Simulation summary

formula & case & theory & remark & result \\
\hline
the gas-phase dissociative electron attachment e⁻ + GeHI2 → GeI2⁻ + H & - & r²SCAN-D4//ωB97X-D3(BJ) & not checked against measurements & thermochemical threshold energy at 0 K -0.35 eV \\
gas-phase dissociative electron attachment e⁻ + AlH2(NHMe) → AlH2 + NHMe⁻ & - & r²SCAN-D4//ωB97X-D3(BJ) & not checked against measurements & thermochemical threshold energy at 0 K 3.80 eV \\
SF₄(ads) on clean Rh(111) & non-dissociative adsorption, θ = 1.01 nm⁻² & rev-vdW-DF2 & the same calculation in r2SCAN+rVV10 missed its lab check & adsorption energy (negative if bound) -1.09 eV \\
lone Sc atom on a substrate-free pristine 1T-ZrS₂ single layer & at the transition state for crossing the sheet & r²SCAN+rVV10 & - & distance from the sheet's mid-plane 0.67 Å; Bader charge of Sc 1.64 e; shortest Sc-S distance 2.46 Å; shortest Sc-Zr distance 2.76 Å; deformation energy of the sheet 4.84 eV \\
COOH* → CO* + OH* on Pt(111) & - & rev-vdW-DF2 & not checked against measurements & reaction energy (each species adsorbed separately) 0.13 eV \\
reaction Ru(acac)2(CO)2(g) + 3/2 CH3OH(g) → Ru(s) + Hacac(g) + 3 CH3CHO(g) + 5/2 CO(g) & Hacac: acetylacetone (enol), acac: acetylacetonate & r²SCAN+rVV10//rev-vdW-DF2 & this method missed its lab check, putting depositions too far uphill & electronic reaction energy 4.20 eV; reaction free energy with each gas at 1 bar (200 °C) 0.61 eV; reaction free energy with each gas at 1 bar (300 °C) -0.04 eV; reaction free energy with each gas at 1 bar (400 °C) -0.69 eV \\
Ti-terminated rock-salt TiN(111) / CsCl-type RuAl(110) junction & sequence from the lowest layer up, 10:6 near-coincidence of surface cells, strains within 1.2%, 19° rotation between one crystal's close-packed rows and the next's & r2SCAN meta-GGA & an idealized interface & interlayer spacing (between the lower TiN and the upper RuAl) 2.30 Å; shortest N-Al distance (between the lower TiN and the upper RuAl) 3.63 Å; shortest N-Ru distance (between the lower TiN and the upper RuAl) 3.40 Å; shortest Ti-Al distance (between the lower TiN and the upper RuAl) 2.62 Å; shortest Ti-Ru distance (between the lower TiN and the upper RuAl) 2.32 Å \\
tetragonal (P42/nmc) phase of Hf₀.₅Zr₀.₅O₂ doped with Sm on 18.8% of cation sites, with 4.69% of the O sites vacant for charge compensation & stress-free, Hf₁₃Zr₁₃Sm₆O₆₁ SQS supercell, one configuration & r2SCAN meta-GGA & the same calculation in r2SCAN+rVV10 missed its lab check; the tetragonal cell is distorted, and is tetragonal only on average; nearer to cubic than to tetragonal & mean static permittivity (at fixed strain) 32.6; lowest principal static permittivity (at fixed strain) 27.7; middle principal static permittivity (at fixed strain) 33.1; highest principal static permittivity (at fixed strain) 37.1 \\